First-principles data

According to DFT-LDA, NiSi (Pmmn) has a density of states within about 0.2 eV of the Fermi energy of 0.278 states/eV per atom and a mean Fermi speed of 5.868 10⁵ m/s. According to PBE+D3(BJ), a two-dimensional structure of MoSnS4 (Cm, monoclinic) (2 layers) has a density of states within about 0.2 eV of the Fermi energy of 0.341 states/eV per atom. According to DFT-LDA, Fe2SeTe (P4/nmm, tetragonal) has a density of states within about 0.2 eV of the Fermi energy of 0.755 states/eV per atom, a spin polarisation of the electronic states near the Fermi level of 14.08 % and a largest local magnetic moment (spin contribution) of 2.186 μB. At the PBE+D3(BJ) level, SnMgO2I2 (Pmm2, orthorhombic) shows a density of states within about 0.2 eV of the Fermi energy of 0.187 states/eV per atom.